DFT results

[r²SCAN on HSE06 geometries] rock-salt MgO, Ga on the Mg site neighboring a Mg vacancy defect, charge +1, spin 1, about C2v symmetry, nucleus: Mg with 6 O at 2.01 to 2.23 Å, 2.23 Å from the atom with the most spin, mean of 2 alike (remark: the isotropic part lacks core polarization): ²⁵Mg Fermi contact term a_iso = 2.29 MHz, anisotropic ²⁵Mg hyperfine coupling constant b (A∥ = a + 2b) = -0.33 MHz